Calculated properties

[DFT-LDA] monoclinic TaNbAs₃P in Cm, #8 (remark: doubtful: it includes the strain energy of another functional's geometry): E_mix (ref. Nb₂As₃P and Ta₂As₃P, both C2/m) = -0.372 meV/atom